According to B2GP-PLYP-D3(BJ)//ωB97X-D3(BJ), the gas-phase ion-pair formation e⁻ + WOF2 → WOF⁺ + F⁻ + e⁻ (remark: not checked against measurements) has a thermochemical threshold energy at 0 K of 11.53 eV.
At the DFT (PBEsol) level, F at the Σ7 [-111] symmetric tilt boundary with a (321) boundary plane in bcc Mo (one solute atom per 0.93 nm²) (remark: only its sign in r2SCAN was checked against measurements) shows a Rice-Wang change in the work of separation per solute atom (negative if embrittling) (solute left where the cleavage finds it) of -3.31 eV.
According to ωB97M-V//r²SCAN+rVV10, the reaction O-H* + AlMe2(OiPr) → O-AlMe2* + iPrOH (AlMe2(OiPr) = isopropoxodimethylaluminium) at a full inhibitor layer of (dimethylamino)trimethylsilane (bound by SiMe3(NMe2) + H* → SiC3H9* + C2H7N; 2.7 per nm²) on a-Al2O3 slab with 7.2 surface OH per nm² (1.11 nm² cell) (remark: not checked against measurements; one patch of a glass that a learned potential made; the slab has a lower form; the top may be a constrained point on the way into the layer) has a transition-state energy (relative to the separated reactants) of -0.53 eV and a shift of the transition-state energy by the inhibitor (inhibited less uninhibited surface, each at its best site) of 1.79 eV.
According to r²SCAN+rVV10, the 4-cation-layer α-Ga2O3(0001) slab (corundum, R-3c) in vacuum (indexed on a 5.0 × 5.0 × 13.4 Å cell, bare) (remark: not checked against measurements) has a surface energy (mean of both faces) of 1.50 J/m², an energy relative to the bulk β (C2/m) phase of 503.6 meV per cation, an energy of the crystal that it was cut from relative to the bulk β (C2/m) phase of -1.3 meV per cation and a magnitude of the difference between its faces' vacuum levels of 0.00 eV.
According to hybrid DFT (HSE06), a Si_3≡C• defect near the interface of SiO2 on the polar faces of 4H-SiC (1.0 Å into the 4H-SiC from interface 2, the C face, (000-1), of 4H-SiC against SiO2) (remark: one site in one model; shallow levels aren't counted) has a stable charge with the Fermi level at the VBM of 4H-SiC of 0.00 e and a stable charge with the Fermi level at the CBM of 4H-SiC of -1 e.
According to harmonic transition-state theory on r²SCAN+rVV10//rev-vdW-DF2, the reaction Ru(acac)2(CO)2* → Ru(acac)2(CO)* + CO* on Ru(0001) precovered with 1.3 acac per nm² (1.59 nm² cell, acac: acetylacetonate) (remark: the same calculation in rev-vdW-DF2 missed its lab check on clean surfaces' barriers; any barrier to entering the layer is left out; may be too fast, as any rise to the separated fragments isn't counted) has a log10 of the reaction probability per collision from the gas (300 °C, if the layer doesn't block it) of 0.0.
According to PBE0-D3(BJ)//ωB97X-D3(BJ), the gas-phase dissociative ionization e⁻ + SeH(OiPr) → Se(OiPr)⁺ + H + 2 e⁻ (remark: not checked against measurements) has a thermochemical threshold energy at 0 K of 11.17 eV.
At the rev-vdW-DF2 on r²SCAN+rVV10 geometries level, one Ti atom on free-standing monolayer 1T-PtS2 with two S vacancies, one in each face and as close as they can be (remark: the same calculation in r2SCAN+rVV10 missed its lab check; the empty opening is metastable; a lower state that displaces an atom of the sheet isn't counted) shows a binding energy (at its deepest site, against the free atom, positive if bound) of 6.29 eV.
According to B2GP-PLYP-D3(BJ)//ωB97X-D3(BJ), the gas-phase dissociative electron attachment e⁻ + HfCp2(OH)2 → HfCp2(OH) + OH⁻ (remark: not checked against measurements) has a thermochemical threshold energy at 0 K of 3.13 eV.
At the a mean-field microkinetic model on rev-vdW-DF2 (worse than guessing on published processes) level, thermal ALD of Rh on the Rh(111) surface from alternating pulses of [RhCl(CO)2]2 and N2H4 (doses: 10 Pa for 2 s then 100 Pa for 10 s, with 5 s purges) (remark: this model missed its lab check; the model has no sink for the precursor's carbon, so any that stays limits growth; no sign that the precursor is stable) shows a highest temperature of the ALD window (scanned from 50 to 400 °C) of 250 °C.
At the PBEsol on r²SCAN+rVV10 geometries level, perovskite CaTiO3 with 7 Sn for Ti in 8 formula units (one quasi-random cell, stress-free, space group P-1, pseudocubic axes a ≤ b ≤ c) (remark: not checked against measurements) shows a mean Born effective charge of Ca along a of 2.38 e, a mean Born effective charge of Ca along b of 2.49 e, a mean Born effective charge of Ca along c of 2.46 e, a mean Born effective charge of Sn along a of 4.30 e, a mean Born effective charge of Sn along b of 4.33 e and a mean Born effective charge of Sn along c of 4.33 e.
At the r²SCAN+rVV10 level, the reaction C=C + H2O → C(OH)-CH of one molecule with one C=C bond in a-C:H with 36 at.% H (modeled as C96H54) (at one 1.34 Å bond picked as typical, with the attacked C bonded to 1 H and 2 C, and the double bond's other C to 3 C at angles of 117° and 126° to the bond, in the product) (remark: the glass is a bond-switching model) shows a Bader charge of the attacked C of 0.58 e, a Bader charge of the double bond's other C of 0.04 e, a Bader charge of the molecule's O of -1.20 e and a Bader charge of the transferred H of -0.01 e.
At the HSE06-D3(BJ)//r²SCAN+rVV10 level, tetrakis(dimethylamido)hafnium adsorbed on a full inhibitor layer of trimethoxy(propyl)silane (bound by Si(nPr)(OMe)3 + H* → SiC5H13O2* + CH4O; 2.8 per nm²), less one molecule per cell, on a-SiO2 slab with 4.1 surface OH per nm² (1.45 nm² cell) (remark: not checked against measurements; one patch of a glass that a learned potential made; the slab has a lower form) shows a molecular adsorption energy (negative if bound) of -0.87 eV.
At the scalar-relativistic PBE0 level, the isolated neutral Sc–Zn diatomic system (lowest electronic state found, classical scattering by the repulsive part of the potential, by centre-of-mass energy) (remark: not checked against measurements) shows a momentum-transfer cross section (at 100 eV) of 3.46 Å², a momentum-transfer cross section (at 300 eV) of 2.02 Å², a momentum-transfer cross section (at 1000 eV) of 1.04 Å² and a momentum-transfer cross section (at 3000 eV) of 0.532 Å².
According to rev-vdW-DF2, PhSH adsorbed on bare θ-TaN(0001), ending in Ta (coverage 1.12 per nm², intact) (remark: the same calculation in r2SCAN+rVV10 missed its lab check; the surface is metastable, as it has a lower form; at best metastable, as a reacted form is lower in r2SCAN+rVV10) has an adsorption energy (negative if bound) of -4.34 eV.
According to DFT (r2SCAN), a defect pair of C on the O site and Ba on the Hf site in monoclinic hafnium oxide (space group P21/c) (charge +2, at a 3-fold site of O, C1 symmetry, local vibrational mode: the highest of 3, mainly a stretch of O-C) (remark: its lab check passed, but had no case like this; the structure may be metastable in r2SCAN) has a harmonic wavenumber of 1333 cm-1, a harmonic wavenumber (¹³C in place of ¹²C at the defect's C) of 1302 cm-1 and a harmonic wavenumber (¹⁸O in place of ¹⁶O at an O 1.29 Å from the defect's C) of 1307 cm-1.
At the ωB97M-V/C-PCM//B3LYP-D4 level, the reaction of the OH⁻ anion with Si(CH3)(OH)2–NHSiH3 (model compound for SiCN) that cleaves the Si–N linkage in water (3 further explicit waters, etchant at 1 mol/L, associative path) (remark: this method missed its lab check) shows a Gibbs energy of the reactant complex relative to the separated reactants (25 °C) of 5.5 kJ/mol, a Gibbs energy of the first transition state relative to the separated reactants (Si-O forms, 25 °C) of 52.9 kJ/mol, a Gibbs energy of the intermediate relative to the separated reactants (adduct, 25 °C) of 36.5 kJ/mol, a Gibbs energy of the second transition state relative to the separated reactants (Si-N breaks and H transfer, 25 °C) of 67.7 kJ/mol and a Gibbs energy of the product complex relative to the separated reactants (25 °C) of -31.3 kJ/mol.
At the ωB97M-V/SMD//B3LYP-D4 with no outer waters level, the [ZrF(OH)(H2O)6]²⁺ complex in water (dodecahedral, singlet) shows an intrinsic atomic orbital charge on Zr of 1.81 e, an intrinsic atomic orbital charge on the F ligand of -0.56 e, a mean intrinsic atomic orbital charge per water ligand of 0.19 e, an intrinsic atomic orbital charge on the hydroxide ligand of -0.42 e and an intrinsic atomic orbital charge on the most positive H of 0.444 e.
According to RPBE ΔSCF on r²SCAN+rVV10 geometries, a C atom (in C10H9Ru; bonded to H, 2 C and Ru; one of 6 alike) of reacted RuCp2 (split into C10H9Ru (on Al and Ru) and H (on Ru)) on pristine RuAl (110) facet (coverage 1.00 per nm²) (remark: not checked against measurements; other products may be lower) has a core-level C 1s binding-energy shift (relative to C bonded to H, 2 C and Ru in gaseous RuCp2, after adding the adsorbate-free surface's work function) of -0.80 eV.
According to r²SCAN-D4//ωB97X-D3(BJ), gaseous FeOBr2 (name: dibromooxoiron) (remark: not checked against measurements) has a vertical ionization energy of 9.83 eV, an adiabatic ionization energy (the cation is rearranged) of 9.92 eV, a vertical electron affinity of 3.25 eV, an adiabatic electron affinity of 3.58 eV and an anion vertical detachment energy of 4.08 eV.
At the rev-vdW-DF2 level, MeOH adsorbed on W(110), with half a layer of O in threefold hollows (2×1) (coverage 0.88 per nm², intact) shows a shortest bond from adsorbate O to surface W of 2.27 Å.
According to rev-vdW-DF2//r²SCAN+rVV10, the reaction [C5H9O2]* + HfCp(NMe2)3 → NMe2* + [C5H9O2]Hf(C5H5)(NMe2)2* (HfCp(NMe2)3 = (cyclopentadienyl)tris(dimethylamido)hafnium) at a full inhibitor layer of pivalic acid (bound by tBuCOOH → C5H9O2* + ½ H2; 3.4 per nm²) on clean Cu(111) (1.48 nm² cell) (remark: not checked against measurements; a surface atom is drawn up, over an unknown barrier) has a reaction energy (from the separated reactants to the adsorbed products) of -0.01 eV.
At the r²SCAN-D4//ωB97X-D3(BJ) level, gaseous Ir(NH2) (name: amidoiridium) (remark: not checked against measurements; not a one-electron transition, so may not be a spectrum's first strong band) shows a vertical ionization energy of 8.05 eV.
According to LAK on r²SCAN geometries, a Ga atom (bonded to 4 O at 1.80 to 1.89 Å) in InGaZnO4 in a low-density amorphous state at 4.75 g/cm³ (defect-free, quenched sample 1) (remark: such values missed their lab check; a learned potential made the glass) has a quadrupole coupling C_Q of ⁷¹Ga of 15.9 MHz.
According to HSE06 ΔSCF on r²SCAN+rVV10 geometries, an O atom (in C5H9O2; bonded to H and C; donating an H bond to O) of reacted acetylacetone (enol) (turned into C5H9O2 (with H from the slab, on Si)) on H-covered Si(100)-p(2×1) with all dimers doubly occupied (one H per dimer Si) (coverage 0.85 per nm²) (remark: other products may be lower) has a core-level O 1s binding energy (from the vacuum level of the adsorbate-free surface, calibrated to one measured line) of 537.30 eV.
At the HSE06 ΔSCF on r²SCAN geometries level, a defect pair of an O vacancy and Mg on the Zr site in m-zirconia (charge 0, on the O site with 3 Zr at 2.05 to 2.16 Å, atom: O with 3 Zr at 2.10 to 2.23 Å and 1 Mg at 2.23 Å, 2.2 Å from the defect) (remark: such values missed their lab check) shows a core-level O 1s binding-energy shift (relative to the same site in the perfect crystal) of -0.55 eV and a core-level O 1s binding-energy shift (relative to the mean over O's sites in the perfect crystal) of -0.30 eV.
According to r²SCAN + T-matrix and Boltzmann transport, a substitutional O dopant in diamond (carbon) (charge +1, 1 unpaired electron, no free-carrier scattering, 1e20 defects/cm³) (remark: this method missed its lab check on dopants that give free carriers; leaves out scattering by the defect's spin or reorientation) has a lattice thermal conductivity at 300 K (free paths limited by boundaries to 20 nm) of 63.7 W/(m K), a lattice thermal conductivity at 300 K (free paths limited by boundaries to 100 nm) of 176 W/(m K) and a lattice thermal conductivity at 300 K (free paths limited by boundaries to 1000 nm) of 403 W/(m K).
According to ωB97M-V//ωB97X-D3(BJ), the gas-phase ion-pair formation e⁻ + Si(NMe2)2(NEtMe) → Si(NMe2)(NEtMe)⁺ + NMe2⁻ + e⁻ (remark: not checked against measurements) has a thermochemical threshold energy at 0 K of 8.85 eV.
According to DFT (r2SCAN), an H atom (neighbours In at 1.84 Å (which has 6 O), In at 2.02 Å (6 O), In at 2.18 Å (5 O); nearest O at 2.36 and 2.38 Å) at interstitial H (charge -1; as H on metal; nearest metals In at 1.8 Å, In at 2.0 Å, In at 2.2 Å, In at 3.0 Å and In at 3.4 Å) in amorphous form of In2O3 (remark: such values missed their lab check, which had only other elements; a learned potential made the glass; usually not the lowest form at this charge; includes a lasting rearrangement of the glass) has a quadrupole coupling C_Q of ²H of 0.047 MHz and a field-gradient asymmetry η of 0.81.
At the DFT (LDA) level, rock salt ZnO with Sr on 25% of the cation sites (stress-free, one quasi-random Zn36Sr12O48 cell) (remark: not checked against measurements) shows a lattice constant a of 4.489 Å.
At the DFT (r2SCAN) level, an O atom (bonded to 2 In, 1 Ga and 1 Zn at 1.83 to 2.27 Å) in a-InGaZnO (In:Ga:Zn = 2:1:1) (defect-free, quenched sample 3) (remark: such values missed their lab check; a learned potential made the glass) shows a quadrupole coupling C_Q of ¹⁷O of 2.28 MHz and a field-gradient asymmetry η of 0.73.
According to a mean-field microkinetic model on optB88-vdW//rev-vdW-DF2 (worse than guessing on published processes), thermal ALD of TiAl on Al-terminated γ-TiAl(110) from TiF4, then Al(N(CH3)2)3, then H2 (doses: 10 Pa for 2 s then 100 Pa for 10 s then 100 Pa for 10 s, with 5 s purges) (remark: this model missed its lab check; saturation is unsure, as dense layers rebuild the surface; no growth of TiAl, with solid TiC favoured; that may be false, as this functional puts deposition too far uphill) has a net Al growth per cycle (100 °C) of 0.00 atoms/nm², a net Ti growth per cycle (100 °C) of 0.00 atoms/nm², a net Al growth per cycle (300 °C) of 0.0066 atoms/nm² and a net Ti growth per cycle (300 °C) of 0.020 atoms/nm².